DFT results

* MnP-type IrSi [Pnma]: SCAN optical reflectivity at a wavelength of 589 nm 36.70 %, n(589 nm) 3.732, extinction coefficient at 589 nm 1.090, n(193 nm) 2.663, extinction coefficient at 193 nm 2.268
* intermetallic FeCo2NiPd [P-1], ordering with P-1 symmetry, 60% of pairs unlike: PBEsol volume 11.5 Å^3/atom
* D022-TiNi3: MEAM (force field) bulk modulus 155 GPa
* intermetallic W2IrPtNi2 [P4mm], in the unit cell of W2CoPtNi2: PET-OMat-S (machine-learned potential) elastic stiffness constant C44 175.0 GPa, Poisson's ratio ν_H in the Hill approximation 0.325, longitudinal sound velocity v_l (polycrystalline) 5.253 km/s, v_t (polycrystal) 2.678 km/s, Debye temperature Θ_D from the average sound velocity 376.8 K